Calculated properties

An O atom (in C6H19GaHfN3O2; bonded to H and Ga; accepting an H bond from O) of the adsorbed product of the step Ga-O-H* + Hf(NMe2)4 → Ga-O-Hf(NMe2)3* + HNMe2 (earlier: GaMe3 binds at O-H and loses Me as CH4, then H2O replaces the grafted group's Me with OH, releasing CH4 (twice)) on α-cristobalite SiO2(101) with 4.9 single silanols per nm² (coverage 0.61 per nm²) was studied in r2SCAN ΔSCF on r2SCAN+rVV10 geometries (remark: its lab check passed, but had no case like this; the product may have lower forms), where its O 1s core-electron binding energy (CEBE) from the adsorbate-free substrate's vacuum level on a scale anchored to one measured line equals 537.94 eV, its O 1s BE shift from the substrate signal equals -0.03 eV, its ΔBE_initial(O 1s) vs. substrate peak equals -0.16 eV and its relaxation contribution to the O 1s chemical shift with respect to the substrate peak equals 0.13 eV.